Calculations on the recoil ejection of Cl from the surface of clean amorphous InGaZnO4 after addition of HCl at 1.7 nm⁻² (kick along the outward normal to the Cl atom, which has 1 Cl-Ga bond to the surface and lies 0.61 Å below the highest atom, 1.16 nm² cell at 0 K, one trajectory after a recoil of 5.158 eV) with r²SCAN molecular dynamics (remark: a learned potential made the glass) yield a greatest force pulling the Cl back of 2.36 eV/Å, a rise of the Cl at the greatest force of 0.67 Å, an angle of its flight from the normal (as the Cl comes clear) of 29 degrees, a kinetic energy of its lateral motion (as the Cl comes clear) of 0.21 eV, a kinetic energy of the slab (as the Cl comes clear) of 0.19 eV and a largest displacement in the slab (as the Cl comes clear) of 0.91 Å.